DFT results

Q: What does r²SCAN+rVV10 give for CsCu3Se2 in P-3m1?
A: The calculated band gap is 1.56 eV.

Q: What does r2SCAN give for BaZnS2 in Pnma?
A: The calculated band gap is 2.31 eV.

Task: estimate the HSE06 result for NaLiFe2Te4 in I-42m.
Answer: calculated band gap 1.10 eV

Q: What does r2SCAN give for Ca2AgO3 in Immm?
A: The calculated band gap is 0.00 eV.